An O atom (bonded to 1 In, 1 Ga and 1 Zn; 3.55 Å from the defect) at interstitial H (charge -1; as a hydroxyl; nearest metals Ga at 2.5 Å, In at 2.6 Å, Zn at 2.8 Å, In at 3.0 Å and In at 3.1 Å) in amorphous InGaZnO4 of low density (5.24 g/cm³) was studied in r2SCAN (remark: not checked against measurements; a learned potential made the glass; metals trap two of the electrons, and in HSE06 such forms are almost never as stable as charge +1; without the cell's charged background, about 0.2 eV higher per unit of positive charge; with the core hole its sign may differ), where its initial-state O 1s binding-energy shift (relative to its element's mean in the defect-free film) equals -0.03 eV and its initial-state O 1s binding-energy shift (relative to the same atom without the defect) equals 0.13 eV.